At the transition-state theory on optB88-vdW//r2SCAN+rVV10 (no better than guessing on published processes) level, the initial uptake of tricarbonyl(trimethylenemethane)ruthenium after the inhibitor (dimethylamino)trimethylsilane (100 Pa; a full layer wherever it stays) on Si(100)-(2×1), with one H on each dimer atom versus amorphous SiO2 with 4.1 OH per nm² (precursor at 10 Pa) (remark: r2SCAN+rVV10 missed its lab check on sticking probabilities; first steps on ideal surfaces, not a film's selectivity; one patch of a glass that a learned potential made; the limits are for a further step that takes 1 s or no time; the reference surface relaxed to a lower form; the slab has a lower form; this approach missed its lab check on selectivity; uptake on H-terminated Si is rough; uptake on SiO2 is rough) shows a lower-limit uptake-rate ratio of hydrogen-passivated silicon to SiO₂ at 150 °C (log10 scale) of 15.5, a lower-limit uptake-rate ratio of hydrogen-passivated silicon to SiO₂ at 250 °C (log10 scale) of 13.0, an upper limit of log10 selectivity (ratio of uptake rates) for H-terminated Si over SiO₂ at 150 °C of 20.0 and an upper limit of log10 selectivity (ratio of uptake rates) for H-terminated Si over SiO₂ at 250 °C of 17.7.